AM05 run on Cs2RhCl5 (P4/mmm) finished: theoretical band gap = 0.00 eV